Calculated properties

At the r2SCAN on HSE06 geometries level, the sodium–sodium complex (Na$_{\mathrm{Mg}}$–Na$_{\mathrm{Mg}}$) in periclase (MgO) (charge 0, spin 1, about D2h symmetry, nucleus: Mg with 6 O at 2.03 to 2.12 Å, 2.05 Å from the atom with the most spin, mean of 4 alike) (remark: HSE06, which gave the structure, may spread the hole too far; the isotropic part lacks core polarization) shows an isotropic ²⁵Mg hyperfine coupling a of 1.79 MHz and an axial ²⁵Mg hyperfine coupling b (A∥ = a + 2b) of -0.19 MHz.